Calculated properties

| crystal | symmetry | functional | remark | mixing enthalpy with respect to P4/nmm TiNbTe and P4/nmm TiTaTe [meV per atom] |
|---|---|---|---|---|
| NbTa3Te4Ti4 | #107 | TM | doubtful: it includes the strain energy of another functional's geometry | -0.368 |
| Nb3TaTe4Ti4 | #107 | TM | doubtful: it includes the strain energy of another functional's geometry | -0.196 |